Q: What does r2SCAN-D4/SMD//B3LYP-D4 give for the aqueous cleavage of the Si-O bond of Si(OSi(OH)3)2F-OSi(OH)3 (a cluster model of SiO2) by water (3 further explicit waters, in pure water, associative path) (remark: this method missed its lab check; the change with temperature is unreliable)?
A: The log10 of the reaction rate per bond in 1/s from the Eyring equation for pure water at 80 °C is 3.5 and the log10 of the reaction rate per bond in 1/s from the Eyring equation for pure water at 160 °C is 4.2.